- FeCuSe₂ (P3m1), under biaxial strain of +1.5% in the (0001) plane: MS2 net magnetization 1.03 μ_B/atom
- AlGaO₃ (R3c), under biaxial strain of -1.5% in the (0001) plane: PBEsol lattice parameter a 4.817 Å, unit cell dimension c 13.33 Å, density ρ 5.383 g/cc, mean nearest-neighbor separation 1.869 Å, minimum first-shell distance around O 1.861 Å, maximum first-shell bond length around oxygen 2.080 Å